crystal, symmetry, theory, result
BiPu₂S₆Tl₃, C2/m, r²SCAN+rVV10, net magnetic moment 0.00 μB/atom
AsCa₂MgN, P4/mmm, r²SCAN, bulk modulus 74 GPa